Ta6MnGa2 (P-62m, no. 189) was studied in r2SCAN meta-GGA, where its bulk modulus equals 208 GPa. Within r²SCAN+rVV10, AlSiSe (R-3m, no. 166) is found to have a bulk modulus of 40 GPa. Within r2SCAN meta-GGA, Y6CN2S3 (C2/m, no. 12) is found to have a bulk modulus of 121 GPa. Within r2SCAN meta-GGA, SrCu2(BO3)2 (I4/mcm, no. 140) is found to have a bulk modulus of 86 GPa. Within r2SCAN meta-GGA, Ca2Pt3 (Cmce, no. 64) is found to have a bulk modulus of 101 GPa. SrLa8Co4 (I4/m, no. 87) was studied in r2SCAN meta-GGA, where its bulk modulus equals 29 GPa. Within r2SCAN meta-GGA, ZrTa2Nb3 (P4/mmm, no. 123) is found to have a bulk modulus of 155 GPa. D019 Ti3Ga (P63/mmc, no. 194) was studied in r2SCAN meta-GGA, where its bulk modulus equals 125 GPa. Within r2SCAN meta-GGA, MgCu2In (P63/mmc) is found to have a bulk modulus of 88 GPa. Within r²SCAN+rVV10, SnIrS4 (P2/m, no. 10) is found to have a bulk modulus of 55 GPa. DyAuGe (P63mc, no. 186) was studied in r2SCAN meta-GGA, where its bulk modulus equals 104 GPa. Within r2SCAN meta-GGA, Cr2Pt9Ga (P4/mmm, no. 123) is found to have a bulk modulus of 238 GPa. TaWSi (Pnma, no. 62) was studied in r2SCAN meta-GGA, where its bulk modulus equals 253 GPa. CuCo4AlSe8 (F-43m, no. 216) was studied in r2SCAN meta-GGA, where its bulk modulus equals 98 GPa. YMgTiS4 (Imma, no. 74) was studied in r2SCAN meta-GGA, where its bulk modulus equals 72 GPa. Within r2SCAN meta-GGA, Zr3In (Pm-3m) is found to have a bulk modulus of 100 GPa.